Crystal & Space group & Case & Method & Remark & Result \\
\hline
(10$\bar{1}$0) face of AlN, otherwise bare & - & reaction AlCl3(g) + NH2* → NH(AlCl2)* + HCl(g) (exchange with a surface group; the two bonds swap partners) at a surface Al atom, a neighbouring N bears H, 1.23 nm² cell & r2SCAN+rVV10 & - & change in the cell's outward dipole (after the step, with any gaseous product gone, from the surface before the step) -0.23 e Å \\
H-terminated Si(100)-(2×1) with one H per dimer atom & - & reaction Si-H* + Al(NMe2)3 → Si-Al(NMe2)2* + HNMe2 (ligand exchange on a hydrogen-ended surface), 1.18 nm² cell & RPBE//r2SCAN+rVV10 & not checked against measurements & activation barrier (from the adsorbed state) 0.77 eV; transition-state energy (relative to the separated reactants) 1.27 eV; reverse barrier (from the adsorbed products) 1.27 eV; overall barrier (largest rise from any state to a later one, desorption included) 1.27 eV \\
N vacancy near the interface of SiO2 on Si3N4 (model 2) & - & 0.4 Å into the amorphous SiO2 from interface 2, at a site bonded to 3 Si & hybrid DFT (HSE06) & one site in one model; includes a wider rearrangement of the stack; the defect moves or rebonds away from this site; this method missed its lab check; includes rebonding & mass-weighted displacement ΔQ between the charge states (+1/-1) 15.6 amu^½ Å \\
Ge(111):H (1 H per top Ge) & - & etch step (*Ge)GeF3 + H2O(g) → *GeH + GeF3(OH)(g) (H2O breaking the last Ge-Ge back bond), 1.25 nm² cell & HSE06-D3(BJ)//r2SCAN+rVV10 & r2SCAN+rVV10 missed its lab check on barriers & activation barrier (from the adsorbed state) 2.32 eV; transition-state energy (relative to the separated reactants) 2.05 eV; reverse barrier (from the adsorbed products) 1.55 eV; overall barrier (largest rise from any state to a later one, desorption included) 2.32 eV \\
beta-Si3N4 & P63/m & Hg on Si's site, charge -1, spin 1/2, about Cs symmetry, nucleus: Si with 4 N at 1.68 to 1.74 Å, 1.68 Å from the atom with the most spin & PBEsol on HSE06 geometries & - & net spin on the atom (in its Voronoi cell) 0.001 electrons \\
a-InGaZnO$_4$ surface at a coverage of 6.9 OH/nm² & - & band of the O-H stretch of hydrogen-bonded OH bonded to two Zn (one mode per cell) at the reacting site after the step O-H* + Si(OEt)4 → O-Si(OEt)3* + EtOH, 1.2 nm² cell & DFT-PBEsol & not checked against measurements; one small patch, and a learned potential made the glass; the product may have lower forms & infrared intensity (per cell, field normal to the surface) 120 km/mol \\
P6₃mc phase of GaN with 1.39% of its gallium atoms replaced by boron (6.1×10²⁰ cm⁻³) & - & periodic array of neutral dopants, at the undoped r2SCAN lattice, no spin-orbit coupling & LAK on r2SCAN geometries & not checked against measurements & calculated band gap of the undoped host 2.699 eV; calculated gap between the doped cell's filled and empty bands (at the sampled k-points) 2.668 eV \\
bare W(110) & - & O atom (bonded to 3 W of the surface) of reacted SOCl2 (split into S (on W), O (on W) and 2 × Cl (on W)), coverage 0.88 per nm² & r2SCAN+rVV10 & other products may be lower & shortest bond length O-W (to the surface) 2.02 Å; longest bond length O-W (to the surface) 2.07 Å; height above the adsorbate-free surface's top heavy atom 1.2 Å \\
AlN (P63mc) with Ge on 2.78% of the Al sites (1.3×10²¹ cm⁻³) & - & periodic array of neutral dopants, at the undoped r2SCAN lattice, no spin-orbit coupling & LAK on r2SCAN geometries & not checked against measurements; one dopant per cell can't show mixed charge states & number of free carriers per dopant in the host's bands 0.00 \\
clean MgO(100) & - & surface O atom (bonded to 4 Mg, and to Ta of the adsorbate; 0.7 Å above the adsorbate-free surface's top heavy atom) beside intact adsorbed TaCl5, coverage 0.71 per nm² & PBEsol ΔSCF on r2SCAN+rVV10 geometries & its lab check passed, but had no case like this; a bond of the surface opens & core-level O 1s binding energy (from the vacuum level of the adsorbate-free surface, calibrated to one measured line) 535.42 eV; core-level O 1s binding-energy shift (relative to the substrate's own line) 1.38 eV \\
aluminum-doped ZnSe (F-43m) with a dopant concentration of 6.9×10²⁰ atoms/cm³ (3.12% of the zinc replaced) & - & periodic array of neutral dopants, at the undoped r2SCAN lattice, no spin-orbit coupling & DFT (r2SCAN) & the same calculation in HSE06 missed its lab check; the sampled k-points may miss some valleys & Fermi level above the valence band edge 3.006 eV; rise of the absorption edge 1.278 eV; optical effective mass of the electrons 0.394 m_e; unscreened plasma energy 1.55 eV \\
bare TiN(100) & - & surface Ti atom (bonded to 5 N, and to C of the adsorbate; 0.1 Å below the adsorbate-free surface's top heavy atom; one of 4 alike) beside reacted CF (split into C (on N and Ti) and F (on Ti)), coverage 0.86 per nm² & r2SCAN on r2SCAN+rVV10 geometries & other products may be lower & Bader charge of Ti (ground state) 1.81 e; Bader charge of Ti (with the core hole, counting its charge) 1.44 e; range of the initial-state Ti 2p3/2 shifts over the like atoms (highest less lowest) 0.05 eV \\
adsorbed Rh(C$_2$H$_4$)$_2$(acac) on rhodium (111) carrying 10.2 O adatoms/nm² & - & 1.57 nm² cell, acac: acetylacetonate & rev-vdW-DF2 & this method missed its lab check on clean surfaces; includes a transfer of charge that depends on the cell, and is probably overstated & adsorption energy (negative if bound) -1.48 eV \\
the gas-phase dissociative ionization e⁻ + ScCl3(OMe2) → ScCl2(OMe2) + Cl⁺ + 2 e⁻ & - & - & CCSD(T)//ωB97X-D3(BJ) & not checked against measurements & thermochemical threshold energy at 0 K 18.32 eV \\
the reaction HfHCpCl* → HfCpCl* + H* on Hf/N-terminated HfN(100) & - & - & RPBE//rev-vdW-DF2 & this method puts whole depositions too far uphill & reaction energy (each species adsorbed separately) 0.52 eV \\
aqueous etch step in which H2O cleaves the Ge-Ge bond of GeH(GeH$_3$)$_2$-GeH$_3$ (cluster model of Ge) with assistance from NH$_3$ & - & 3 further explicit waters, etchant at 1 mol/L, direct path with no adduct & r2SCAN-D4/SMD//B3LYP-D4 & this method missed its lab check; the change with temperature is unreliable; ωB97M-V's barriers for Ge and SiGe are far above those from measured etch rates & log10 of the Eyring rate per bond in s⁻¹ (80 °C, 1 mol/L of etchant) -7.5 \\
GaSb (space group F-43m) doped with Ge to 1.1×10²¹ cm⁻³ (6.25% substitution of Sb) & - & periodic array of neutral dopants, at the undoped r2SCAN+rVV10 lattice, no spin-orbit coupling & DFT (r2SCAN) & not checked against measurements & dopant scattering potential for holes (rms matrix element times cell volume, between states 0.73 Å⁻¹ apart and 0.32 eV from the band edge) 37 eV Å³ \\
bare (001) surface of C54-TiSi$_2$ & - & C atom (in C5H5; bonded to H and 2 C, and to Ti of the surface; one of 5 alike) of reacted HfCp(NMe2)3 (split into C6H18HfN3 (on Si and Ti) and C5H5 (on Ti)), coverage 0.64 per nm² & r2SCAN+rVV10 & the thin slab distorts; the surface is metastable, as it has a lower form; other products may be lower & bond length C-H 1.08 Å; shortest bond length C-C 1.41 Å; longest bond length C-C 1.42 Å; bond length C-Ti (to the surface) 2.39 Å; height above the adsorbate-free surface's top heavy atom 2.6 Å \\
BN & F-43m & Be on B's site next to a vacancy of N, charge +1, spin 1/2, about C3v symmetry, nucleus: Be with 3 N at 1.60 Å, part of the defect, 2.85 Å from the atom with the most spin & DD-PBE0 on HSE06 geometries & - & isotropic ⁹Be hyperfine coupling a -2.01 MHz; axial ⁹Be hyperfine coupling b (A∥ = a + 2b) -1.61 MHz; quadrupole coupling eQVzz/h of ⁹Be 2.29 MHz; net spin on the atom (in its Voronoi cell) 0.118 electrons \\
amorphous mixed oxide of indium, gallium and zinc in the atomic proportions 10:1:1 & - & In atom (bonded to 6 O; 3.89 Å from the defect) at an O vacancy holding one H (charge +1; as H on metal; the missing O was bonded to 2 In and 1 Ga; nearest metals Ga at 2.0 Å, In at 2.3 Å, In at 2.7 Å, Zn at 3.7 Å and Ga at 3.8 Å) & DFT (r2SCAN) & such values missed their lab check, which had only other elements; a learned potential made the glass & quadrupole coupling C_Q of ¹¹⁵In 101 MHz; field-gradient asymmetry η 0.20 \\
N replacing O near the interface of an amorphous Al$_2$O$_3$ layer on amorphous InGaZn$_4$O$_7$ & - & 1.0 Å into the amorphous InGaZn4O7 from interface 1, at a site bonded to 1 Al + 2 Ga + 1 Zn & hybrid DFT (HSE06) & one site in one model; this method missed its lab check & isotropic N-14 hyperfine coupling of the atom with the most spin (charge state 0) 25.3 MHz \\
amorphous mixed oxide of indium, gallium and zinc in the atomic proportions 1:3:2 & - & Zn atom (neighbours O at 1.97, 1.97, 2.01 and 2.10 Å; nearest metal Ga at 3.11 Å; 3.7 Å from the defect) at an O vacancy with one H 3.9 Å away (charge 0; as H on metal; the missing O was bonded to 2 Ga and 1 Zn; the metals nearest to the vacant site are Zn at 1.4 Å, Ga at 1.9 Å, Ga at 2.3 Å, Zn at 3.1 Å and Zn at 3.7 Å) & LAK on r2SCAN geometries & not checked against measurements; a learned potential made the glass; the isotropic part lacks core polarization; this form is never the stable one in HSE06 & isotropic ⁶⁷Zn hyperfine coupling 12.7 MHz; principal ⁶⁷Zn hyperfine value (smallest in size) 11.7 MHz; principal ⁶⁷Zn hyperfine value (middle in size) 11.8 MHz; principal ⁶⁷Zn hyperfine value (largest in size) 14.7 MHz \\
monoclinic hafnium dioxide & P2$_1$/c, no. 14 & pair made of indium substituting for hafnium and interstitial lithium, in its lowest form at each charge & hybrid DFT (HSE06) & the supercell may bias an open shell's anisotropy; not checked against measurements & slope of the formation energy with tensile biaxial strain in the (001) plane (charge +1, Fermi level at the valence band top) -95 meV/%; slope of the formation energy with tensile strain under uniaxial stress along [100] (charge +1, Fermi level at the valence band top) -57 meV/% \\
diffusion of subsurface N toward the Al-terminated θ-CuAl$_2$(001) surface & - & the most weakly bound atom of an adsorbed layer of 9.6 N atoms/nm² (7 per cell), with the others left on the surface, from its most stable site 2.15 to 5 Å deep to that up to 2.15 Å deep & r2SCAN+rVV10 on rescaled rev-vdW-DF2 geometries & not checked against measurements; the layer reconstructs the surface, and other reconstructions may be lower; a whole plane shifted sideways, so it may depend on the slab's size; metastable, as a structure with another adatom moved lies lower; a lower minimum on the inner side makes the barrier from there higher; the saddle leads to a state with another adatom moved & overall barrier (without zero-point energy) 1.24 eV \\
uncovered (110) face of molybdenum & - & C atom (in C4H11NSi; bonded to 3 H and C) of reacted SiH3(NEt2) (split into C4H11NSi (on Mo) and 2 × H (on Mo)), coverage 0.89 per nm² & RPBE ΔSCF on r2SCAN+rVV10 geometries & not checked against measurements; other products may be lower; the hole is probably overscreened in this small cell; a charge-transfer final state, so the main line may lie higher & core-level C 1s binding-energy shift (relative to C bonded to 3 H and C in gaseous SiH3(NEt2), after adding the adsorbate-free surface's work function) -0.38 eV \\
gas-phase ligand exchange TaCp(CO)4 + Al(CH3)3 → Ta(CH3)(CO)4 + Al(CH3)2Cp & - & - & PBE0-D3(BJ)//ωB97X-D3(BJ) & not checked against measurements & reaction enthalpy at 298 K 220.7 kJ/mol \\
monoclinic Al$_7$BN$_8$ & Cm, no. 8 & barium substituting for aluminum, an ordered alloy, on the 4b site with 4 N neighbours at a mean 1.90 Å & DD-RSH-CAM & this method missed its lab check & transition level above valence band (+3/+2) 1.31 eV; transition level below conduction band (+3/+2) 4.59 eV; transition level above valence band (+2/0) 2.02 eV; transition level below conduction band (+2/0) 3.88 eV \\
a-InGaO (In:Ga = 1:2) & - & O atom (neighbours Ga at 1.80 Å (which has 3 O), In at 2.10 Å (6 O), In at 2.24 Å (7 O); 2.86 Å from the defect) at an O vacancy with one H 2.4 Å away (charge 0; as H on metal; the missing O was bonded to 2 In and 1 Ga; the metals nearest to the vacant site are Ga at 1.7 Å, In at 2.0 Å, In at 2.6 Å, In at 3.1 Å and Ga at 3.5 Å) & LAK on r2SCAN geometries & not checked against measurements; a learned potential made the glass; this form is never the stable one in HSE06 & isotropic ¹⁷O hyperfine coupling -50.6 MHz; principal ¹⁷O hyperfine value (smallest in size) -39.8 MHz; principal ¹⁷O hyperfine value (middle in size) -40.1 MHz; principal ¹⁷O hyperfine value (largest in size) -71.9 MHz \\
near-interfacial O_i defect in the SiO$_2$-on-4H-SiC(11$\bar{2}$0) structure & - & 7.4 Å into the 4H-SiC from interface 2, bonded to 1 C + 1 Si at charge 0, bonded to 4 Si at charge -2 & hybrid DFT (HSE06) & one site in one model & net spin moment (charge state -2) 0.00 μB; length of the O atom's shortest bond, to Si (charge state -2) 1.766 Å; intrinsic atomic orbital (IAO) charge of the O atom (charge state -2) -0.90 e \\
TaN(100) (cubic, clean, distorted) & - & reacted H2Se (split into HSe (on Ta) and H (on N)), coverage 0.65 per nm² & r2SCAN on r2SCAN+rVV10 geometries & the thin slab distorts; the surface is metastable, as it has a lower form; other products may be lower & work function with the adsorbate 3.60 eV \\
reaction SiH3N(CH3)2* → N(CH3)2* + SiH3* on Si-terminated CoSi2(111) precovered with 2.7 Me-amd per nm² & - & 1.49 nm² cell, Me-amd: N,N'-dimethylacetamidinate & harmonic transition-state theory on r2SCAN+rVV10//rev-vdW-DF2 & the same calculation in rev-vdW-DF2 missed its lab check on clean surfaces' barriers; an adsorbed state may be short-lived; the layer has a lower arrangement that the search missed; the layer rearranges into a higher form than its reference, and a lower one may exist; only an estimate, as no saddle converged; may be too fast, as any rise to the separated fragments isn't counted & log10 of the forward rate constant in s⁻¹ (200 °C) -0.9; log10 of the forward rate constant in s⁻¹ (300 °C) 1.0; log10 of the forward rate constant in s⁻¹ (400 °C) 2.4 \\
polar orthorhombic (Pca21) HfO2 with Ce on 12.5% of the cation sites & - & (111) film at 0% biaxial strain, one quasi-random Hf28Ce4O64 cell, uniform polarization reversal through the tetragonal structure & DFT-PBEsol & the same calculation in r2SCAN+rVV10 missed its lab check; real films switch at far lower fields & intrinsic coercive field from the path's steepest slope (forward) 13.8 MV/cm; intrinsic coercive field from the path's steepest slope (backward) 13.1 MV/cm \\